DFT results

AlN (space group F-43m) / DFT (PBEsol) / bulk modulus: 202 GPa; vs expt.: AlN (wurtzite, P63mc): bulk modulus = 202 GPa
Al3GaSb4 (space group P-43m) / DFT (PBEsol) / bulk modulus: 53 GPa
WMoCuAl5 (space group P4/mmm) / DFT (PBEsol) / bulk modulus: 160 GPa
NbWMo2 (space group Cmmm) / PET-OMat-S (machine-learned potential) / bulk modulus: 241 GPa
W2RhAl5 (space group P4/mmm) / DFT (PBEsol) / bulk modulus: 173 GPa
silver thioaluminate (AgAlS2) (space group P3m1), uniaxially strained by -0.75% along [0001] / DFT (PBEsol) / bulk modulus: 90 GPa
YGaN2 (space group P-4m2) / DFT (PBEsol) / bulk modulus: 137 GPa
cubic Laves phase LaRh2, lattice fixed to that of LaPt2 / DFT (PBEsol) / bulk modulus: 112 GPa
SrCa3O4 (space group Pm-3m) / DFT (PBEsol) / bulk modulus: 109 GPa
K4HBr3 (space group Pm-3m) / DFT (PBE) / bulk modulus: 14 GPa
B2 TiOs / PET-OMAD-S (machine-learned potential) / bulk modulus: 234 GPa
InBPSb (space group P3m1) / DFT (PBEsol) / bulk modulus: 77 GPa
hexagonal zinc telluride (space group P6_3mc), P = 1.5 GPa / DFT (PBEsol) / bulk modulus: 57 GPa; vs expt.: ZnTe (zincblende, F-43m) at ambient pressure: bulk modulus = 51 GPa
InI (space group Cmcm) / PET-OMAD-S (machine-learned potential) / bulk modulus: 19 GPa
RbKBr2 (space group P4/mmm) / PET-OMAD-S (machine-learned potential) / bulk modulus: 14 GPa
TiCuAl2 (space group P4/mmm) / DFT (PBEsol) / bulk modulus: 127 GPa